Simulation summary

According to HISS, aluminum-site tungsten in 2H-aluminum nitride (spin magnetic moments of 3 and 4 μB in charge states 0 and -1, respectively) (remark: the spin is unsure) has a configuration coordinate displacement ΔQ for the 0/-1 transition of 2.77 amu^½ Å and a peak atomic displacement for the 0/-1 charge-state pair of 0.18 Å. According to DD-r2SCAN, the complex formed by antisite arsenic on the gallium sublattice and a gallium monovacancy in zinc blende gallium(III) arsenide (spin magnetic moments of 0 and 1 μB in charge states -1 and -2, respectively) has a configuration coordinate displacement ΔQ for the -1/-2 transition of 2.17 amu^½ Å and a peak atomic displacement for the -1/-2 charge-state pair of 0.11 Å.